Calculated properties

orthorhombic ordered In0.75Al0.25Sb0.625P0.125As0.25 (space group Imm2) was studied in DFT-r2SCAN, where its ΔH_f equals -0.28 eV per atom. The (110) facet of tetragonal Ir2CoPt (space group P4mm) (5.7 Å film) was studied in vdW-DF-C09 (remark: doubtful: it includes the strain energy of another functional's geometry), where its surface energy equals 3.50 J m⁻². Within DFT-PBEsol, the (11-20) facet of trigonal Ho2CF2 (space group P-3m1) (7.2 Å film) is found to have an electron affinity χ of 2.69 eV. Within BEEF-vdW, a neutral Y vacancy in Y2AgCu4Ga3 (space group P-4m2) (30-atom cell) is found to have a density of states within about 0.4 eV of the Fermi energy of 0.528 states/eV per atom. Within DFT-PBEsol, the (001) surface of Ag4Cu3 (space group C2/m) (22.6 Å film) is found to have a density of states within about 0.2 eV of the Fermi energy of 0.302 states/eV per atom. Si_Al in monoclinic CaAu8Al4 (space group C2/m) (1 in 8) was studied in DFT-PBEsol, where its substitution energy equals 1.01 eV. Within DFT-r2SCAN, the (11-20) facet of hexagonal V4AuAsN2 (space group P-6m2) (6.0 Å film) is found to have a surface energy of 1.81 J m⁻². tetragonal BaIr2As2 (space group I4/mmm) was studied in DFT-r2SCAN, where its ΔH_f equals -0.76 eV per atom. Within DFT-HSE06, the (010) facet of monoclinic ordered InGaS0.5Te2.5 (space group Cm) (6.2 Å film) (remark: doubtful: the cells may differ in a second way, such as a distortion that only some of them made, so their differences needn't come from the stated change) is found to have a calculated band gap E_g of 1.96 eV. tetragonal Zr4CuP (space group P4/mcc) was studied in MVS, where its density of states within about 0.4 eV of the Fermi energy equals 0.833 states/eV per atom. Within r2SCAN+rVV10, Co_Ni (site 1 of 2) in rhombohedral MgNi2IrO6 (space group R3) (1 in 8) (remark: doubtful: it includes the strain energy of another functional's geometry) is found to have a substitution energy of 0.34 eV. V_Zn^× (site 2 of 6) in rhombohedral CdZn6S7 (space group R3m) (42-atom cell) was studied in N12, where its calculated largest spacing between adjacent energy levels near the Fermi level equals 1.938 eV and its calculated energy separation between the highest filled and lowest empty states equals 0.000 eV. Within DFT (LDA), the (001) facet of monoclinic MgAgF4 (space group P21/c) (10.8 Å film) is found to have a work function φ of 7.26 eV. Within r2SCAN+SOC, monoclinic NbTi2Te6 (space group C2/m) (remark: doubtful: it includes the strain energy of another functional's geometry) is found to have a ΔH_f of -0.70 eV per atom. Within MS1, ScMn2Al4 (space group I4/mmm) is found to have a magnetic moment of 0.55 μB/atom. Mn_Ag in monoclinic Ag2HgSnSe2Te2 (space group C2) (1 in 8) was studied in r2SCAN+rVV10 (remark: doubtful: it includes the strain energy of another functional's geometry), where its substitution energy equals -0.73 eV. Within DFT-PBEsol, Sr4Cu2Al3 (space group C2/m) is found to have a shortest nearest-neighbor distance of 2.509 Å. Fe_Cu (4-fold site) in cubic SrCu7O12 (space group Im-3) (1 in 14) was studied in DFT-HSE06, where its density of states within about 0.4 eV of the Fermi energy equals 0.192 states/eV per atom, its spin polarization near E_F equals -0.32 %, its net μ_spin per cell equals 3.863 μ_B and its max. atomic spin moment m_s equals 3.456 μ_B. Within DFT-r2SCAN, the (001) surface of Co2Pd3Ni4 (space group C2/m) (11.0 Å film) is found to have a magnetic moment of 0.91 μB/atom. V_Sc^× (site 1 of 2) in monoclinic ordered YSc0.5In0.5N2 (space group C2/m) (32-atom cell) was studied in DFT-PBEsol, where its net μ_spin per cell equals 2.921 μ_B and its max. atomic spin moment m_s equals 0.387 μ_B. A (11-20)-oriented film of CaZrP2 (about 9 Å thick (on the ordered crystal's own axes), with Cd for the outermost Ca) was studied in HSE12s+SOC, where its ionisation energy equals 4.88 eV. Be4SeO7 (space group R3) was studied in AK13, where its mean high-frequency relative permittivity equals 3.811, its static refractive index n(0) averaged over directions equals 1.952 and its birefringence (n_e − n_o) equals -0.019. orthorhombic Ti2VSi2Ge (space group Cmmm) was studied in DFT-PBEsol, where its bulk modulus equals 148 GPa. K2O6ICl (space group Pm) was studied in DFT-PBEsol (remark: doubtful), where its I–neighbour distance averaged over the 3 closest atoms equals 1.820 Å. The (11-20) facet of rhombohedral NaPrS2 (space group R-3m) (4.1 Å film) was studied in r2SCAN+rVV10, where its magnetic moment equals 0.50 μB/atom. Within DFT-PBEsol, the (10-10) facet of hexagonal SrGa5 (space group P6/mmm) (11.8 Å film) (remark: doubtful) is found to have a density of states within about 0.2 eV of the Fermi energy of 0.600 states/eV per atom. monoclinic ordered MnP0.25Sb0.5As0.25 (space group Pm) was studied in DFT-HSE06, where its calculated band gap E_g equals 0.00 eV. The (100) facet of tetragonal Ca6AuAg (space group I4/mmm) (7.8 Å film) was studied in DFT-r2SCAN (remark: doubtful), where its density of states within about 0.2 eV of the Fermi energy equals 0.983 states/eV per atom. Within DFT-r2SCAN, orthorhombic Sc4AsP2S (space group Cmmm) is found to have a P–neighbour distance averaged over the 6 closest atoms of 2.665 Å. trigonal ZnHg5Te6 (space group P31m) was studied in DFT-r2SCAN, where its E_mix (ref. ZnTe and HgTe, both P63mc) equals 4.447 meV/atom. The (100) facet of tetragonal Mn4Co3Ni (space group I4/mmm) (6.0 Å film) was studied in DFT-r2SCAN (remark: doubtful), where its spin polarization near E_F equals -10.84 %. The (110) surface of Hf5Pd3 (space group P4/mmm) (4.6 Å film) was studied in DFT-HSE06, where its work function φ equals 3.86 eV.